DFT results

1. MgCdSn2P4 (I-4), (001) surface, ending in half a plane of P over MgSn, from the bulk band edges: HSE E_vac − E_VBM 5.8 eV
2. YSnF7 (P21), (001) surface, ending in F over 2 F, from the bulk band edges: r²SCAN E_vac − E_VBM 10.9 eV
3. Mg2V3O8 (C2/m), (31-1) slab, O termination above O and VO, from the bulk band edges: r²SCAN+U E_vac − E_VBM 5.5 eV
4. CuCd2GaTe4 (I-42m), (001) slab, half a plane of Cd termination above 2 Te, from the bulk band edges: HSE E_vac − E_VBM 5.0 eV
5. SrLaAgSeS2 (Cmcm), (011) slab, Ag termination above S, from the bulk band edges: HSE E_vac − E_VBM 6.4 eV
6. Al2TiO5 (Cmc2_1), (010) slab, O (out of AlO2) termination above Ti, O, O, Al, AlO (out of AlO2) and 2 O, from the bulk band edges: r²SCAN E_vac − E_VBM 9.6 eV
7. MgHg2S3 (Imm2), (100) slab, MgHg2S3 termination above MgHg2S3, from the bulk band edges: r²SCAN+rVV10 E_vac − E_VBM 6.0 eV
8. cubic perovskite BaZrO3, (210) slab, ZrO2 termination above BaO, from the bulk band edges: HSE E_vac − E_VBM 6.0 eV
9. BaV3O8 (P2_1/m), (001) slab, O termination above O and V, from the bulk band edges: r²SCAN+U E_vac − E_VBM 7.8 eV
10. RbCuO2 (Cmcm), (100) slab, RbCuO2 termination above RbCuO2, from the bulk band edges: HSE E_vac − E_VBM 5.3 eV
11. Mg3BiSb (P3m1), (0001) slab, half a plane of Mg termination above Bi, from the bulk band edges: r²SCAN+rVV10 E_vac − E_VBM 3.8 eV
12. Ba4HfRu3O12 (R-3m), (10-11) slab, Hf termination above Ba, from the bulk band edges: HSE E_vac − E_VBM 4.8 eV
13. Cs2In2(Te4O10)(TeO3)2 (P-1), (010) slab, Te termination above O, from the bulk band edges: HSE E_vac − E_VBM 6.4 eV
14. double perovskite Ba2CaTeO6, (100) slab, CaTeO4 termination above O, from the bulk band edges: r²SCAN E_vac − E_VBM 5.6 eV
15. Ag3VSe3S (R3m), (02-21) surface, ending in 3 Ag over Se, from the bulk band edges: HSE E_vac − E_VBM 6.4 eV
16. Pd(NO3)2 (P2_1/c), (10-1) slab, half a plane of O termination above N, O, half a plane of O, half a plane of O, Pd, N, O, half a plane of O and 2 O, from the bulk band edges: r²SCAN+rVV10 E_vac − E_VBM 7.1 eV
17. InGaBr4 (P2/c), (010) slab, 2 Br termination above In, from the bulk band edges: HSE E_vac − E_VBM 7.0 eV
18. Sr2InNbO6 (P2_1/c), (010) slab, O termination above O and Sr, from the bulk band edges: r²SCAN E_vac − E_VBM 6.8 eV
19. rhombohedral AgBiSe2 (R-3m), (10-14) slab, AgBiSe2 termination above AgBiSe2, from the bulk band edges: HSE E_vac − E_VBM 4.7 eV
20. Ca2Rh3O8 (C2/m), (110) slab, O termination above O and Ca, from the bulk band edges: r²SCAN E_vac − E_VBM 5.2 eV
21. high-temperature hexagonal BaAl2O4, (0001) slab, BaO termination above Al, from the bulk band edges: r²SCAN E_vac − E_VBM 5.4 eV
22. In2TeS2 (I4_1md), (110) slab, In termination above half a plane of S and Te, from the bulk band edges: r²SCAN+rVV10 E_vac − E_VBM 5.8 eV
23. 2H-CuCrO2, (11-20) slab, CuCrO2 termination above CuCrO2, from the bulk band edges: r²SCAN+U E_vac − E_VBM 4.7 eV
24. Ba3IrO6 (C2/m), (11-1) surface, ending in O over Ba, from the bulk band edges: r²SCAN E_vac − E_VBM 3.6 eV
25. Ag2SiS3 (Cmc21), (110) surface, ending in 2 S over Si, from the bulk band edges: r²SCAN E_vac − E_VBM 5.9 eV
26. MgZnSeS (R3m), (11-20) surface, ending in MgZnSeS over MgZnSeS, from the bulk band edges: HSE E_vac − E_VBM 6.5 eV
27. Ba2SrSb2 (P2_1/c), (100) slab, Sr termination above Sb, from the bulk band edges: r²SCAN+rVV10 E_vac − E_VBM 3.6 eV
28. orthorhombic MoO3, (100) slab, O termination above Mo, from the bulk band edges: r²SCAN+rVV10 E_vac − E_VBM 8.9 eV [experiment: MoO3 (Pnma): ionisation energy = 9.5 eV]
29. NaBa2ReO6 (Fm-3m), (110) surface, ending in 2 O over NaBa2ReO2, from the bulk band edges: HSE E_vac − E_VBM 6.6 eV
30. Be2Ge2AsP3 (C2), (11-1) slab, P termination above BeGe, from the bulk band edges: HSE E_vac − E_VBM 5.7 eV
31. double perovskite Sr2NdBiO6, (11-3) slab, O (out of 3 O) termination above 2 O (out of 3 O) and O, from the bulk band edges: r²SCAN (remark: 4f levels left out) E_vac − E_VBM 6.0 eV
32. Na2O2 (P-62m), (11-20) slab, Na termination above 2 Na and 6 O, from the bulk band edges: r²SCAN E_vac − E_VBM 2.1 eV